- AgC2K2O6 [C2/m]: r²SCAN shifted to the HSE06 gap index of refraction at 589 nm 1.80
- CoGaO4Rh [P4122]: r²SCAN+U shifted to the HSE06 gap ordinary refractive index at 589 nm 2.36, real part of the refractive index for E ∥ c at 589 nm 2.37
- CeCl6InMn [P-31c]: r²SCAN+U+rVV10 shifted to the HSE06 gap ordinary refractive index at 589 nm 1.75, real part of the refractive index for E ∥ c at 589 nm 1.73
- Cu3F12LiRb4 [I4/mmm]: r²SCAN shifted to the HSE06 gap index of refraction at 589 nm 1.56